Computed values

r2SCAN+rVV10 predicts that a vacuum-separated HfO2 (011) slab containing 5 cation planes and constructed from the non-centrosymmetric orthorhombic structure (space group Pca2_1) (polar axis c, bare) (remark: not checked against measurements; includes the effect of the field from its faces' net charge) has a surface excess stress per side of the slab, parallel to the 5.22 Å cell axis (negative if compressive) of -0.59 N/m, an excess stress per surface transverse to the 5.22 Å cell edge (positive values tensile) of 3.69 N/m and a per-face excess shear stress magnitude along the 5.22 Å cell vector of 1.44 N/m.